Simulation summary

Task: estimate the r²SCAN+U+rVV10 result for Cu₂Mg₁₃O₁₆ (C2/m, #12).
Answer: compression modulus 141 GPa

Task: estimate the r²SCAN result for YAlSi (Cmcm, #63).
Answer: compression modulus 94 GPa

Task: estimate the r²SCAN result for Sr₂₃Si₈XeO₄₀ (P4, #75).
Answer: compression modulus 80 GPa

Q: What does r²SCAN give for Co₂Ir₃ (R3̄m, #166)?
A: The compression modulus is 301 GPa.